Mn$_3$Co$_4$Ga intermetallic (space group I4/mmm) by r2SCAN+SOC → magnetic anisotropy constant 0.040 MJ/m³, magnetic anisotropy energy 0.0033 meV per magnetic atom, spin magnetisation 1.55 T
Pt$_5$InBi intermetallic (space group P4/mmm) by r2SCAN meta-GGA → volume 18.2 Å³/atom
NbW$_5$ intermetallic (space group Cmmm) by r2SCAN meta-GGA → mean Bader basin volume (Nb) 13.5 Å³, mean Bader basin volume (W) 16.7 Å³
Ti$_5$Al$_2$Sn intermetallic (space group I4/mcm) by r2SCAN meta-GGA → nearest neighbours (Ti–Al) 2.70 Å, nearest neighbours (Ti–Sn) 2.85 Å